DFT results

SnPbCs2Br3Cl3 (Cmmm) by LDA+SOC (remark: doubtful: it includes the strain energy of another functional's geometry) -> ΔH_mix relative to Cs2PbSnBr6 (P4/mmm) and Cs2PbSnCl6 (P4/mmm) 2.633 meV per atom